Co8MoNb2Ta (space group P-4m2), Nb-site Zr, substituted fraction x = 1/4 by MACE-MPA-0 (machine-learned potential) -> substitution energy -0.26 eV
platinum monoboride(11-20) surface (space group P-3m1), t_film = 9.2 Å by r2SCAN -> average nearest-neighbour interatomic distance 1.998 Å, film thickness (nucleus to nucleus) 7.598 Å, minimum distance between any two atoms 1.862 Å
Ca2Cu3O5 (space group Cmmm) by PBEsol -> formation energy per atom -1.58 eV per atom
cubic magnesium hexafluorozirconate, Zr-site vanadium, substituted fraction x = 1/4 by r2SCAN -> length of lattice vector a 7.908 Å, ⟨dNN⟩ (dopant site, 6-fold coordination) 1.862 Å, ΔV_atom/V_atom -2.666 %
BaIr8P4 (space group I4/m), (110) surface, 7.3 Å film by HSEsol -> D(E) averaged from about 0.2 eV below to about 0.2 eV above EF 0.268 states/eV per atom
SrAl4O7 (space group C2/c), Mo substituting for Sr, 1 in 4 by HSE06 (remark: doubtful: the result may have an error that comes from the set-up or the analysis) -> ⟨dNN⟩ (dopant site, 7-fold coordination) 2.650 Å
HfTiFeIr (space group F-43m) by PBEsol (remark: without LO-TO splitting) -> highest-frequency Γ mode without LO–TO splitting 236 1/cm
CuPd2Sc(100) surface (space group I4/mmm), t_film = 6.0 Å by MACE-MPA-0 (machine-learned potential) -> surface energy γ 1.43 J m⁻²